Calculated properties

When Be on Ga's site next to Sn on Ga's site in beta-Ga2O3 (C2/m) (charge +1, spin 1/2, on the Ga site with 4 O at a mean 1.84 Å and the Ga site with 6 O at a mean 2.00 Å, about Cs symmetry, nucleus: O with 1 Be at 1.95 Å and 2 Ga at 2.10 Å, with the most spin) is calculated with HSE06 hybrid DFT, the smallest-magnitude principal value of the ¹⁷O hyperfine tensor is 81.5 MHz, the intermediate-magnitude principal value of the ¹⁷O hyperfine tensor is 82.3 MHz, the largest-magnitude principal value of the ¹⁷O hyperfine tensor is -317 MHz and the core-polarization contribution to the ¹⁷O isotropic hyperfine coupling constant is 115 MHz. When a mercury-for-aluminum substitution in sapphire (alumina) (charge 0, spin 1/2, about C1 symmetry, nucleus: O with 3 Al at 1.82 to 1.94 Å and 1 Hg at 2.08 Å, 3.0 Å from the atom with the most spin) is calculated with HSE06 hybrid DFT, the smallest-magnitude principal value of the ¹⁷O hyperfine tensor is 3.72 MHz, the intermediate-magnitude principal value of the ¹⁷O hyperfine tensor is 3.79 MHz, the largest-magnitude principal value of the ¹⁷O hyperfine tensor is -43.6 MHz and the core-polarization contribution to the ¹⁷O isotropic hyperfine coupling constant is 12.9 MHz. When Ca on Hf's site next to N on O's site in monoclinic HfO2 (P21/c) (charge +1, spin 1, on the O site with 3 Hf at a mean 2.08 Å, about C1 symmetry, nucleus: O with 4 Hf at 2.13 to 2.28 Å, 2.54 Å from the atom with the most spin) is calculated with HSE06 hybrid DFT, the smallest-magnitude principal value of the ¹⁷O hyperfine tensor is -0.59 MHz, the intermediate-magnitude principal value of the ¹⁷O hyperfine tensor is -0.73 MHz, the largest-magnitude principal value of the ¹⁷O hyperfine tensor is -5.95 MHz and the core-polarization contribution to the ¹⁷O isotropic hyperfine coupling constant is 1.14 MHz. We ran HSE06 hybrid DFT on a lanthanum–hydrogen defect pair (La_Zr–H_i) in monoclinic zirconia (charge -1, spin 1/2, about C1 symmetry, nucleus: O with 3 Zr at 2.13 to 2.21 Å and 1 La at 2.43 Å, 2.2 Å from the atom with the most spin) (remark: this charge is never the stable one) and found that its smallest-magnitude principal value of the ¹⁷O hyperfine tensor is 1.86 MHz, its intermediate-magnitude principal value of the ¹⁷O hyperfine tensor is 2.62 MHz, its largest-magnitude principal value of the ¹⁷O hyperfine tensor is -8.97 MHz and its core-polarization contribution to the ¹⁷O isotropic hyperfine coupling constant is 1.71 MHz. When an yttrium-for-lanthanum substitution in hexagonal lanthanum oxide (charge -1, spin 1/2, about Cs symmetry, nucleus: O with 1 Y at 2.28 Å and 3 La at 2.30 to 2.35 Å, 4.57 Å from the atom with the most spin) is calculated with HSE06 hybrid DFT (remark: the defect's images may have set the spin's place), the smallest-magnitude principal value of the ¹⁷O hyperfine tensor is 1.26 MHz, the intermediate-magnitude principal value of the ¹⁷O hyperfine tensor is 1.34 MHz, the largest-magnitude principal value of the ¹⁷O hyperfine tensor is -9.12 MHz and the core-polarization contribution to the ¹⁷O isotropic hyperfine coupling constant is 2.43 MHz.